Calculated properties

HSE06 predicts that monoclinic B8P2As2BiSb3 in Pm, no. 6 has a ΔH_mix relative to B4PAsSb2 (R3m) and B4PAsBi2 (R3m) of 1.183 meV/atom.